DFT results

the RPA on parting layers (on PBEsol's orbitals, with r2SCAN+rVV10's spacing and relaxation) run on bismuth tin telluride (Bi2Sn2Te5) (space group P-3m1) finished: E_exf (RPA) = 16.3 meV Å⁻²